## CaNi2SiP [P4/nmm], (101) surface, no spin
r2SCAN meta-GGA results
surface energy γ: 1.4 J/m2

## Ge3Te4 [R-3m]
r2SCAN+rVV10 results
average volume per atom: 27 Å³ per atom

## K2Zn3O4 [C2/c, No. 15]
r2SCAN meta-GGA results
mass per unit volume: 4.31 g/cm3
E_hull (compound itself excluded from the hull): -17 meV atom⁻¹
E_coh: 3.53 eV/atom

## BaAg2PbS3 [P21/c]
r2SCAN+rVV10 results
average volume per atom: 25 Å³ per atom